Simulation summary

crystal & space group & system & method & result \\
\hline
Ir2Ni2Ge3Si & Pm & +3% biaxial strain in the (010) plane & rSCAN & average DOS within approximately ±0.2 eV of the Fermi level 0.370 states/eV per atom \\
Pb2FeMoO6 & I4/m & - & PBEsol & average DOS within approximately ±0.2 eV of the Fermi level 0.212 states/eV per atom; spin polarization around the Fermi energy -99.80 %; maximum atom-resolved spin moment 3.712 μB \\
Y4Au3Zn & P4/mmm & -3% biaxial strain in the (001) plane, other dimensions held & r²SCAN & average DOS within approximately ±0.2 eV of the Fermi level 0.561 states/eV per atom; strain energy per atom 27.07 meV/atom; average in-plane normal stress (+ tensile, − compressive) -6.732 GPa \\
LaCu2Ga2 & P4/nmm & - & PBEsol & average DOS within approximately ±0.2 eV of the Fermi level 0.642 states/eV per atom \\
chromium disulfide & P-3m1 & - & r²SCAN & average DOS within approximately ±0.2 eV of the Fermi level 0.485 states/eV per atom; ⟨vF⟩ 4.104 10⁵ m/s; spin polarization around the Fermi energy 67.09 %; maximum atom-resolved spin moment 2.551 μB \\
Ti2CuAl2 & I4mm & - & TPSS & average DOS within approximately ±0.2 eV of the Fermi level 0.659 states/eV per atom \\
Zr2FeSi2 & C2/m & -1.5% uniaxial strain along [001], other dimensions held & LDA & average DOS within approximately ±0.2 eV of the Fermi level 0.550 states/eV per atom \\
Y3Pd3Zn2Cd & Amm2 & - & vdW-DF-C09 & average DOS within approximately ±0.2 eV of the Fermi level 0.696 states/eV per atom \\
EuGe2-type barium disilicide & - & -3% uniaxial strain along [1-100], other dimensions held & MS-PBEl & average DOS within approximately ±0.2 eV of the Fermi level 0.258 states/eV per atom; ⟨vF⟩ 5.690 10⁵ m/s; strain energy per atom 9.591 meV/atom; stress along the uniaxial loading direction (positive for tension) -4.051 GPa \\
LaYMn4Si4 & Cmmm & - & HISS & average DOS within approximately ±0.2 eV of the Fermi level 0.267 states/eV per atom; spin polarization around the Fermi energy -39.37 %; maximum atom-resolved spin moment 4.272 μB \\
FeCoSi & P6_3/mmc & on the lattice of FeCoGa & PBEsol+SOC & average DOS within approximately ±0.2 eV of the Fermi level 1.106 states/eV per atom; maximum atom-resolved spin moment 2.141 μB; maximum absolute site-resolved orbital moment m_orb 0.060 μB \\
RuSe4 & C2/m & - & rev-vdW-DF2 & average DOS within approximately ±0.2 eV of the Fermi level 0.317 states/eV per atom \\
Fe2NiZnC & P4/mmm & on the lattice of Fe2NiZnN & WC & average DOS within approximately ±0.2 eV of the Fermi level 0.790 states/eV per atom; spin polarization around the Fermi energy -24.41 %; maximum atom-resolved spin moment 1.538 μB \\
AuCu & Pm-3m & - & PBEsol & average DOS within approximately ±0.2 eV of the Fermi level 0.300 states/eV per atom; ⟨vF⟩ 10.91 10⁵ m/s \\
La2Li3AlSn4 & P-4m2 & - & SCAN+rVV10 & average DOS within approximately ±0.2 eV of the Fermi level 0.112 states/eV per atom \\
RhPdIn2 & Fm-3m & - & LDA (VWN) & average DOS within approximately ±0.2 eV of the Fermi level 0.540 states/eV per atom; ⟨vF⟩ 6.481 10⁵ m/s \\
Hg3Cu7 & C2/m & +3% uniaxial strain along [001], other dimensions held & PBEsol & average DOS within approximately ±0.2 eV of the Fermi level 0.282 states/eV per atom; stress along the uniaxial loading direction (positive for tension) 4.510 GPa \\
Ba4MgAgSn4 & Cm & +6.75% shear strain between [100] and [010] & r²SCAN & average DOS within approximately ±0.2 eV of the Fermi level 0.403 states/eV per atom; strain energy per atom 10.39 meV/atom; shear stress σs 1.403 GPa \\
NbWGe & P4/nmm & on the lattice of ZrWGe & vdW-DF2 & average DOS within approximately ±0.2 eV of the Fermi level 0.723 states/eV per atom \\
SnSi3C2Ge2 & Cm & - & r²SCAN & average DOS within approximately ±0.2 eV of the Fermi level 0.226 states/eV per atom \\
SrZn5 & F-43m & - & PBEsol & average DOS within approximately ±0.2 eV of the Fermi level 0.383 states/eV per atom \\
MgNi2 & Fd-3m & - & SCAN+rVV10 & average DOS within approximately ±0.2 eV of the Fermi level 0.903 states/eV per atom \\
Ag5Sn2 & P-1 & - & HSE06 & average DOS within approximately ±0.2 eV of the Fermi level 0.250 states/eV per atom \\
ruthenium(III) oxide & C2/m & - & PBEsol & average DOS within approximately ±0.2 eV of the Fermi level 0.436 states/eV per atom \\
gallium antimonide & Cmcm & - & WC & average DOS within approximately ±0.2 eV of the Fermi level 0.353 states/eV per atom; ⟨vF⟩ 10.82 10⁵ m/s \\
Cu3SbTe4 & I-42m & +3% biaxial strain in the (001) plane & HSE06 & average DOS within approximately ±0.2 eV of the Fermi level 0.123 states/eV per atom \\
TaRe2S4Se2 & P3m1 & - & vdW-DF3-opt2 & average DOS within approximately ±0.2 eV of the Fermi level 0.735 states/eV per atom \\
LuNb2Al4 & I4/mmm & - & PBEsol+SOC & average DOS within approximately ±0.2 eV of the Fermi level 0.499 states/eV per atom \\
CrB-type yttrium monosilicide & Cmcm & +1.5% shear strain between [001] and [010] & PBEsol & average DOS within approximately ±0.2 eV of the Fermi level 0.531 states/eV per atom; ⟨vF⟩ 4.277 10⁵ m/s; strain energy per atom 0.781 meV/atom; shear stress σs 0.770 GPa \\
VTe3 & P2_1/m & - & rev-vdW-DF2 & average DOS within approximately ±0.2 eV of the Fermi level 0.563 states/eV per atom; spin polarization around the Fermi energy 27.67 %; maximum atom-resolved spin moment 0.593 μB \\
Pb3Ge2Sn & I-4m2 & -2.25% biaxial strain in the (001) plane, other dimensions held & HSE06 & average DOS within approximately ±0.2 eV of the Fermi level 0.167 states/eV per atom \\
LaY4Cd5 & P4/mmm & on the lattice of LaY4In5 & TASK & average DOS within approximately ±0.2 eV of the Fermi level 0.676 states/eV per atom \\